With HSE06 on r2SCAN geometries, we obtain for an O atom (bonded to 1 In, 1 Ga and 1 Zn; 3.21 Å from the defect) at an O vacancy holding one H (charge +1; as H on metal; the missing O was bonded to 2 Ga and 1 Zn; nearest metals Ga at 1.8 Å, Zn at 2.0 Å, Ga at 2.8 Å, Zn at 3.2 Å and In at 3.3 Å) in amorphous InGaZnO4 (remark: such values missed their lab check; a learned potential made the glass) a ¹⁷O quadrupolar coupling constant C_Q of 3.93 MHz.